H at the (11-22)[1-100] symmetric tilt grain boundary in hcp Ru (1.06 solute atoms per nm²) was studied in r²SCAN (remark: this method missed its lab check), where its lowest segregation energy E_seg,min with respect to the most stable solute site in bulk Ru (negative if bound) equals -0.10 eV. L21 Cu2ScAl (structure optimized with r2SCAN) was studied in LAK + Boltzmann transport with a constant mean free path (remark: the same calculation in r2SCAN missed its lab check), where its ordinary R_H (295 K, B → 0) equals 2.86 ×10⁻¹⁰ m³/C.